Calculated properties

clean ruthenium (0001) surface, reaction Ru(dmbd)(CO)3 → C9H9O3Ru* + H* (by C-H scission; Ru(dmbd)(CO)3 = tricarbonyl(2,3-dimethylbutadiene)ruthenium) at a full inhibitor layer of butanal (bound by butanal → C4H7O* + ½ H2; 3.8 per nm²), less one molecule per cell,, 1.57 nm² cell
functional: rev-vdW-DF2//r²SCAN+rVV10
remark: not checked against measurements
TS energy relative to separated reactants: 0.19 eV
ΔE‡ (from the adsorbed state): 0.89 eV
ΔETS, inhibited minus uninhibited surface, each at its best site: 3.37 eV
ΔEr for forming the adsorbed products from the non-interacting reactants: -0.49 eV

clean tungsten (110) surface, reaction Zr(NMe2)4 → C8H23N4Zr* + H* (by C-H scission; Zr(NMe2)4 = tetrakis(dimethylamido)zirconium) at a full inhibitor layer of acetic acid (bound by AcOH → C2H3O2* + ½ H2; 7.4 per nm²), less one molecule per cell,, 1.48 nm² cell
functional: r²SCAN+rVV10
remark: not checked against measurements; an unconfirmed saddle
TS energy relative to separated reactants: 1.44 eV
ΔE‡ (from the adsorbed state): 2.00 eV
ΔETS, inhibited minus uninhibited surface, each at its best site: 5.22 eV

OH- and NH-terminated β-Si3N4(0001) (6.0 OH/nm², 6.0 NH/nm²), reaction Mo(C6H6)2 → Mo(C6H6)* + C6H6, 1.50 nm² cell
functional: r²SCAN+rVV10
remark: this method missed its lab check on barriers; a lower path may exist; a structure isn't fully relaxed; from a constrained structure, not a true saddle; the slab has a lower form
TS energy relative to separated reactants: 2.21 eV

a-Al2O3 slab with 7.2 surface OH per nm², reaction [C4H12NSi]* + Mo(CO)6 → [C4H12NSi]Mo(CO)5* + CO at a full inhibitor layer of bis(dimethylamino)dimethylsilane (bound by SiMe2(NMe2)2 + H* → SiC4H12N* + C2H7N; 1.8 per nm²), 1.11 nm² cell
functional: r²SCAN+rVV10
remark: not checked against measurements; an unconfirmed saddle; one patch of a glass that a learned potential made; the slab has a lower form
TS energy relative to separated reactants: 1.35 eV
ΔE‡ (from the adsorbed state): 1.89 eV